Compound; System; Theory; Remark; Result
the reaction CCO* → CO* + C* on Ru(10-15); -; r2SCAN+rVV10//rev-vdW-DF2; not checked against measurements; reaction energy relative to isolated adsorbed species, without coadsorbate interactions -0.55 eV
low-k organosilicate glass (SiCOH) with a 1:3 CH3:Si ratio (Si₃₀C₁₀O₅₅H₃₀ supercell); reaction Si-O + HCl → Si-Cl + H-O of one molecule with one Si-O bond, attack at the Si of one SiO4 unit, 1.62 Å bond taken as typical, leaving O shared by 2 Si with a bridging angle of 137°; r2SCAN on r2SCAN+rVV10 geometries; "the same calculation in r2SCAN+rVV10 missed its lab check on reaction energies; the glass is a bond-switching model"; product-state energy with the free molecule plus empty glass as the zero of energy (negative = more stable) 1.32 eV
SiF(a) → F(a) + Si(a) dissociation step on the W(110) facet; -; rev-vdW-DF2; not checked against measurements; reaction energy relative to isolated adsorbed species, without coadsorbate interactions 0.31 eV
fragmentation of adsorbed SiH₃CH₂CHCH₂ into CH₂CHCH₂ and SiH₃ adspecies on Si-terminated CoSi₂(111); -; optB88-vdW//rev-vdW-DF2; not checked against measurements; reaction energy relative to isolated adsorbed species, without coadsorbate interactions -0.68 eV
the reaction Rh(acac)2* → Rh(CH3C(O)CHC(CH2)O)(acac)* + H* on Rh(111); acac: acetylacetonate; optB88-vdW//rev-vdW-DF2; this method puts whole depositions too far uphill; reaction energy relative to isolated adsorbed species, without coadsorbate interactions -0.36 eV
H abstraction from adsorbed AlH₂(N(CH₃)₃), giving AlH(N(CH₃)₃)* + H*, on Al-terminated Al₃Ta(110); -; RPBE//rev-vdW-DF2; this method puts whole depositions too far uphill; reaction energy relative to isolated adsorbed species, without coadsorbate interactions 0.61 eV
Mo(110): AlH(acac)* -> AlH* + acac*; acac: acetylacetonate; r2SCAN+rVV10//rev-vdW-DF2; this method puts whole depositions too far uphill; reaction energy relative to isolated adsorbed species, without coadsorbate interactions 0.38 eV
w-CoO(0001) with a bridging OH density of 5.7 × 10¹⁴ cm⁻² (Co native oxide model); "reaction Hacac → acac* + H* (by O-H scission; Hacac = acetylacetone (enol)), in-plane cell area 1.40 nm²"; optB88-vdW//r2SCAN+rVV10; "not checked against measurements; this method nearly closes the oxide's gap"; E(adsorbed products) − E(separated reactants) -1.72 eV